{"compound": "4H-SiC", "system": "Ti substitutional on C (TiC), 4H phase, 1×10²⁰ cm⁻³ of off-center Ti_C(h) in the +2 charge state, akin to a vacancy-interstitial complex, without electron-phonon scattering, orientationally averaged", "method": "HSE06 (partly with r²SCAN force constants) + T-matrix and Boltzmann transport", "remark": "the same calculation in r2SCAN missed its lab check on dopants that give free carriers; the defect's scattering is probably a little low; from a small supercell, whose images affect the defect strongly", "lattice thermal conductivity at 300 K with defect scattering from force-constant changes only [W/mK]": 185}